Computed values

When Pt-site Sn (next to 2 Cu and 10 Pt) in cubic CuPt7 (Fm-3m) (1 in 28) is calculated with r2SCAN+SOC (remark: doubtful: it includes the strain energy of another functional's geometry), the substitution energy is -1.00 eV.
We ran r2SCAN+SOC on Hf-site Zr (site 1 of 2) in hexagonal AsC2Hf4Sb (P-6m2) (1 in 16) and found that its substitution energy is -0.08 eV.